Calculated properties

Ag2 Al1 B1 Se4 (I-4) | r2SCAN+rVV10 | binding energy of a hydrogen-like donor 25.9 meV | orbital radius of a hydrogen-like donor 29.8 Å | static permittivity that screens a point charge 9.4
As1 Ga4 P3 (P-43m) | DFT-r2SCAN | binding energy of a hydrogen-like donor 32.7 meV | orbital radius of a hydrogen-like donor 18.6 Å | static permittivity that screens a point charge 11.8
MgCd2Te3 (Cc) | r2SCAN+rVV10 | binding energy of a hydrogen-like donor 23.6 meV | orbital radius of a hydrogen-like donor 33.2 Å | static permittivity that screens a point charge 9.2
Ag1 Ga1 S4 Zn2 (I-4) | DFT-r2SCAN | binding energy of a hydrogen-like donor 35.6 meV | orbital radius of a hydrogen-like donor 22.7 Å | static permittivity that screens a point charge 8.9
S1 Se4 Zn5 (I-4) | r2SCAN+rVV10 | binding energy of a hydrogen-like donor 23.9 meV | orbital radius of a hydrogen-like donor 32.9 Å | static permittivity that screens a point charge 9.1
Cd4 Hg1 S1 Se4 (Imm2) | r2SCAN+rVV10 | binding energy of a hydrogen-like donor 7.7 meV | orbital radius of a hydrogen-like donor 79.3 Å | static permittivity that screens a point charge 11.9
In1 Li5 Se4 (P21/m) | r2SCAN+rVV10 | binding energy of a hydrogen-like donor 27.6 meV | orbital radius of a hydrogen-like donor 17.4 Å | static permittivity that screens a point charge 14.9
AgCd2GaS4 (Pmn21) | DFT-r2SCAN | binding energy of a hydrogen-like donor 31.2 meV | orbital radius of a hydrogen-like donor 25.8 Å | static permittivity that screens a point charge 8.9